{"compound": "HfTiCN", "space_group": "P4/mmm, No. 123", "system": "with the lattice vectors of HfZrCN", "method": "PBEsol", "average distance from each atom to its closest neighbor [Å]": 2.289, "mean bond length between the Ti site and its 6 nearest neighbours [Å]": 2.292}